{"formula": "C19H15NO2S", "sg": "P-1, triclinic", "xc": "r2SCAN+rVV10", "mean Bader basin volume (C) [Å³]": 10.8, "mean Bader basin volume (H) [Å³]": 6.9, "mean Bader basin volume (O) [Å³]": 18.7, "mean Bader basin volume (N) [Å³]": 11.6, "mean Bader basin volume (S) [Å³]": 5.8}
{"formula": "Ag2Zn7Ga2", "sg": "C2/m, monoclinic", "xc": "r²SCAN", "mean Bader basin volume (Ag) [Å³]": 18.1, "mean Bader basin volume (Zn) [Å³]": 15.1, "mean Bader basin volume (Ga) [Å³]": 16.8}
{"formula": "Gd2OSeF2", "sg": "P6_3/m, hexagonal", "xc": "r²SCAN", "mean Bader basin volume (Gd) [Å³]": 14.8, "mean Bader basin volume (O) [Å³]": 12.3, "mean Bader basin volume (Se) [Å³]": 30.3, "mean Bader basin volume (F) [Å³]": 12.9}
{"formula": "LaRhSe", "sg": "P3m1, trigonal", "xc": "r²SCAN", "mean Bader basin volume (La) [Å³]": 20.8, "mean Bader basin volume (Rh) [Å³]": 21.5, "mean Bader basin volume (Se) [Å³]": 22.4}
{"formula": "Sc4Co3Au", "sg": "P4/mmm, tetragonal", "xc": "r²SCAN", "mean Bader basin volume (Sc) [Å³]": 10.9, "mean Bader basin volume (Co) [Å³]": 20.8, "mean Bader basin volume (Au) [Å³]": 27.7}
{"formula": "Li2P3", "sg": "C2/m, monoclinic", "xc": "r²SCAN", "mean Bader basin volume (Li) [Å³]": 3.8, "mean Bader basin volume (P) [Å³]": 26.3}
{"formula": "ScMgPd4Ga2", "sg": "P4/mmm", "xc": "r²SCAN", "mean Bader basin volume (Sc) [Å³]": 9.8, "mean Bader basin volume (Mg) [Å³]": 5.3, "mean Bader basin volume (Pd) [Å³]": 19.9, "mean Bader basin volume (Ga) [Å³]": 14.2}
{"formula": "Ba2Pt4In3Ge", "sg": "P-4m2, tetragonal", "xc": "r²SCAN", "mean Bader basin volume (Ba) [Å³]": 25.4, "mean Bader basin volume (Pt) [Å³]": 27.0, "mean Bader basin volume (In) [Å³]": 19.4, "mean Bader basin volume (Ge) [Å³]": 19.6}
{"formula": "MgNb2Ir3Sb3", "sg": "Cc, monoclinic", "xc": "r²SCAN", "mean Bader basin volume (Mg) [Å³]": 5.8, "mean Bader basin volume (Nb) [Å³]": 14.7, "mean Bader basin volume (Ir) [Å³]": 24.8, "mean Bader basin volume (Sb) [Å³]": 23.4}
{"formula": "Rb3IrF8", "sg": "P6_3mc, hexagonal", "xc": "r²SCAN", "mean Bader basin volume (Rb) [Å³]": 25.2, "mean Bader basin volume (Ir) [Å³]": 10.9, "mean Bader basin volume (F) [Å³]": 15.0}
{"formula": "Pd6Ag2BP", "sg": "R-3", "xc": "r²SCAN", "mean Bader basin volume (Pd) [Å³]": 16.4, "mean Bader basin volume (Ag) [Å³]": 17.0, "mean Bader basin volume (B) [Å³]": 6.2, "mean Bader basin volume (P) [Å³]": 13.2}
{"formula": "Ca5Bi3F", "sg": "I4/mcm, tetragonal", "xc": "r2SCAN+rVV10", "mean Bader basin volume (Ca) [Å³]": 15.6, "mean Bader basin volume (Bi) [Å³]": 54.7, "mean Bader basin volume (F) [Å³]": 15.8}
{"formula": "Th2CuSi3", "sg": "P-6m2, hexagonal", "xc": "r²SCAN", "mean Bader basin volume (Th) [Å³]": 22.6, "mean Bader basin volume (Cu) [Å³]": 16.7, "mean Bader basin volume (Si) [Å³]": 19.8}
{"formula": "ZnAlSn", "sg": "P4/nmm, tetragonal", "xc": "r²SCAN", "mean Bader basin volume (Zn) [Å³]": 18.7, "mean Bader basin volume (Al) [Å³]": 14.2, "mean Bader basin volume (Sn) [Å³]": 25.4}
{"formula": "Pb2MnWO6", "sg": "Pnma, orthorhombic", "xc": "r2SCAN+U", "mean Bader basin volume (Pb) [Å³]": 20.7, "mean Bader basin volume (Mn) [Å³]": 9.9, "mean Bader basin volume (W) [Å³]": 8.7, "mean Bader basin volume (O) [Å³]": 13.0}
{"formula": "Na2SnSiS4", "sg": "Pmn2_1, orthorhombic", "xc": "r2SCAN+rVV10", "mean Bader basin volume (Na) [Å³]": 9.6, "mean Bader basin volume (Sn) [Å³]": 28.6, "mean Bader basin volume (Si) [Å³]": 5.9, "mean Bader basin volume (S) [Å³]": 34.5}